{"formula": "InP", "sg": "F-43m", "case": "ordered alloy with Be on 1 of 8 In sites, neutral In7BeP8 cell of symmetry F-43m", "xc": "RPBE", "average lattice parameter a referred to the host unit cell [Å]": 5.889}
{"formula": "wolfram", "sg": "Im3̄m, #229", "case": "ordered substitutional alloy with Ti occupying 1/16 of the W sites, neutral W₁₅Ti supercell, space group Pm-3m", "xc": "r2SCAN", "average lattice parameter a referred to the host unit cell [Å]": 3.164}